Simulation summary

With DFT-r2SCAN, we obtain for substitutional Cd on the Ga site (CdGa) in InGaO$_3$ in P6$_3$/mmc (1 in 6) a net spin magnetic moment per cell of 1 μB and a largest atomic spin magnetic moment of 0.209 μB.